amorphous SiO2 with 4.1 OH per nm², reaction O-H* + O-PO(OMe)2* → (O)2PO(OMe)* + MeOH (later ligand exchange; following O-H* + PO(OMe)3 → O-PO(OMe)2* + MeOH; the grafted P is bonded to one O of the surface), 1.45 nm² cell
functional: HSE06-D3(BJ)//r²SCAN+rVV10 with a CCSD(T) cluster correction
remark: r2SCAN+rVV10 missed its lab check on barriers; one patch of a glass that a learned potential made
activation energy Ea: 2.60 eV
transition-state energy relative to the adsorbed products: 2.13 eV